First-principles data

Formula, Case, Method, Remark, Result
bare TiN(100), "O atom (bonded to C, and to Ti of the surface) of intact adsorbed butanal, coverage 0.86 per nm²", PBEsol ΔSCF on r2SCAN+rVV10 geometries, not checked against measurements, "core-level O 1s binding-energy shift (relative to O bonded to C in gaseous butanal, after adding the adsorbate-free surface's work function) -4.76 eV"
interstitial O in amorphous In-Ga-Zn oxide (In:Ga:Zn = 1:3:6), "at a site where it rests at charge 0 as a peroxide ion, with O bonded to Ga at 1.94 Å, Ga at 1.97 Å, Zn at 2.35 Å, and O bonded to Zn at 2.06 Å, Zn at 2.32 Å, Zn at 2.49 Å, Fermi level at the conduction band minimum, against ½O2", DD-PBE0, "a learned potential made the glass; not checked against measurements, and a related check on crystals missed; a single hole may be bound too weakly; one site in one model; a lower form of another sort isn't counted", charged-state formation energy (q = -1) -0.25 eV